We ran DFT-r2SCAN on NbCo4Ga3 (R-3m, rhombohedral) and found that its mean Bader charge (Nb) is 1.11 e, its mean Bader charge (Co) is -0.43 e and its mean Bader charge (Ga) is 0.20 e.
When Eu6RuO12 (R-3) is calculated with DFT-r2SCAN, the site moments (Eu) is 5.90 μB and the site moments (Ru) is 1.57 μB.
When γ-brass Fe2Zn11 is calculated with DFT-r2SCAN, the states at the Fermi level per eV per atom of its element (Fe 3d) is 1.28 and the states at the Fermi level per eV per atom of its element (Zn 3d) is 0.007.
We ran DFT-r2SCAN on SrCuAg (P-6m2, hexagonal) and found that its interband ε2 (3 eV) is 6.2 and its interband ε2 (5 eV) is 2.0.
We ran DFT-r2SCAN on Pr4O4S3 (Amm2, orthorhombic) (remark: 4f levels left out) and found that its computed least direct gap is 2.59 eV.
When RhNbO4 (Cmmm) is calculated with DFT-r2SCAN, the interband onset is 0.99 eV, the sunlight absorbed by an opaque piece is 72 %, the daylight through a 10 nm film is 51 %, the width of hyperbolic range is 0.24 eV and the mean interband ε2 from 800 to 2500 nm is 1.5.
We ran DFT-r2SCAN on Y2PdN2 (I4/mmm) and found that its interband ε2 (0.5 eV) is 5.9, its interband ε2 (0.75 eV) is 7.4, its interband ε2 (1 eV) is 8.4, its interband ε2 (1.25 eV) is 14, its interband ε2 (1.5 eV) is 30 and its interband ε2 (2 eV) is 8.8.
When Sc2CoRh (P4/mmm, tetragonal) is calculated with DFT-r2SCAN, the magnetisation is 0.059 T and the spin polarisation at Fermi level is 24 %.
We ran DFT-r2SCAN on Cr4Co8Al3Ge (R-3m, rhombohedral) and found that its volume is 11.4 Å³ per atom.
We ran DFT-r2SCAN on CaBe2(PO4)2 (P2_1/c, monoclinic) and found that its elastic constant (C44) is 72.5 GPa, its elastic constant (C55) is 51.1 GPa, its elastic constant (C66) is 59.1 GPa, its elastic constant (C15) is -4.2 GPa, its elastic constant (C25) is -5.9 GPa and its elastic constant (C35) is 5.7 GPa.
When Ba2Pt3Ga5 (Ibam, orthorhombic) is calculated with DFT-r2SCAN, the volume is 21.1 Å³ per atom.
We ran r²SCAN+rVV10 on Ca3HgI8 (R-3m, rhombohedral) and found that its computed least direct gap is 1.37 eV and its computed band gap with spin-orbit coupling is 1.18 eV.